First-principles data

Compound  Symmetry  System  Method  Remark  Result
BeCd3S4  P-43m  +1% biaxial strain in the (001) plane, other dimensions held  r²SCAN  -  energy relative to the unstrained cell 1.989 meV/atom; mean in-plane stress, positive in tension 1.405 GPa
CeZn2GaAl  Imm2  -  PBEsol  -  formation energy -0.39 eV/atom
FeAuF6  R-3  -  HSE06  -  lowest optical phonon at the zone centre (negative if imaginary) 86.79 cm⁻¹
CuGePO  R3m  -  r²SCAN  -  formation energy -0.49 eV/atom
Cu2InAlSSe3  P1  -  HLE17  -  calculated smallest direct gap 1.188 eV
YTiB4  P6/mmm  -  LDA  -  calculated band gap 0.00 eV
Cd2Mg3S3Se2  R3m  -  MS0  -  volume 25.1 Å³/atom
SrPdGe3  I4mm  -  N12  -  formation energy -0.54 eV/atom
BaCuIn  P-6m2  -  PET-MAD-S 1.6 (machine-learned potential)  -  shear modulus (Hill average) 8.33 GPa; Young's modulus (Hill average) 23.25 GPa; elastic constant C11 50.64 GPa; elastic constant C12 42.60 GPa; elastic constant C13 30.77 GPa; elastic constant C33 38.77 GPa
SrScAl2  Amm2  -  PBEsol  -  volume 24.6 Å³/atom
La4Pt4SbP3  Imm2  fixed La4Pt4SbAs3 cell  r²SCAN  without LO-TO splitting  highest zone-center phonon 313 cm-1
BaPtAu4  Cmmm  external pressure of 4 GPa  SevenNet-0 (machine-learned potential)  without LO-TO splitting  highest zone-center phonon 153 cm-1
In2AuAlSb2P2  P1  -  PET-OMat-S (machine-learned potential)  -  shear modulus (Hill average) 20.67 GPa; Young's modulus (Hill average) 54.53 GPa; Poisson's ratio (Hill average) 0.319; longitudinal speed of sound in a polycrystal 3.652 km/s; transverse speed of sound in a polycrystal 1.882 km/s; elastic Debye temperature 209.1 K
chalcopyrite magnesium silicon arsenide  -  -  r²SCAN  -  volume 23.4 Å³/atom
Na2LiInBr2Cl4  P1  -  PBEsol  -  shear modulus (Hill average) 7.56 GPa; Young's modulus (Hill average) 19.27 GPa; highest zone-centre vibration of the computed cell 273.0 cm⁻¹; energy of mixing from Na2LiInBr6 and Na2LiInCl6 in the R3 structure 0.087 meV/atom; Poisson's ratio (Hill average) 0.275; longitudinal speed of sound in a polycrystal 2.872 km/s
La2PdIrAl4  Amm2  -  optB88-vdW  -  density of states within about 0.2 eV of the Fermi level 0.756 states/eV per atom
AlGaAs2O8  I-4m2  -  HSE06  -  calculated band gap 4.30 eV
TiRh4Pt  F-43m  -  LDA  -  density of states within about 0.2 eV of the Fermi level 1.564 states/eV per atom
CdZn3S3Se  Pmm2  -  r²SCAN+D3(BJ)  -  lowest optical phonon at the zone centre (negative if imaginary) 54.21 cm⁻¹; mean electronic relative permittivity 5.708; long-wavelength refractive index (mean over directions) 2.389
Tl2HSBr  P4mm  -  r²SCAN  -  hole mass (harmonic mean over directions) 0.397 m_e
Mg2CdZnTe4  I-42m  -  r²SCAN  doubtful  lattice thermal conductivity along the c axis at 300 K 6.249 W/(m K)
MgCdSnS3  Cm  -  PET-OMat-S (machine-learned potential)  -  volume 21.3 Å³/atom
HfCo2In  Immm  -  LDA  -  calculated band gap 0.00 eV
NbPtCu2  P4/mmm  -  PBEsol  -  bulk modulus 194 GPa
NbNi2Ga  P4/mmm  -  r²SCAN  -  density 8.976 g/cm³; mean distance to the nearest neighbour 2.522 Å; lattice constant a 2.790 Å; lattice constant c 6.653 Å; mean distance from the Ga site to its 14 nearest neighbours 2.677 Å
NbFe2In  Fm-3m  -  PBEsol  -  density of states within about 0.2 eV of the Fermi level 0.325 states/eV per atom; mean Fermi velocity 1.676 10⁵ m/s; shear modulus (Hill average) 104.4 GPa; Young's modulus (Hill average) 269.1 GPa; elastic constant C11 342.1 GPa; elastic constant C12 148.2 GPa
VNbP2  Pmc21  -  r²SCAN  -  volume 14.9 Å³/atom
AgGeSb  F-43m  fixed AgSnSb cell  PBEsol  -  mean distance to the nearest neighbour 2.916 Å; mean distance from the Ge site to its 4 nearest neighbours 2.916 Å
PtSnSb  Pmn21  -  r²SCAN  -  volume 23.5 Å³/atom
NbMoN  Pmn21  -  r²SCAN  -  volume 12.8 Å³/atom
AgTlSe2  R-3m  ε_biax = -1.2% in the (11-20) plane  HSE06  doubtful: the cells may differ in a second way, such as a distortion that only some of them made, so their differences needn't come from the stated change  density of states within about 0.2 eV of the Fermi level 0.140 states/eV per atom; energy relative to the unstrained cell -8.016 meV/atom; mean in-plane stress, positive in tension -1.264 GPa
Zn2GeSiSbP3  P1  -  r²SCAN  doubtful  mean electronic relative permittivity 11.68; long-wavelength refractive index (mean over directions) 3.418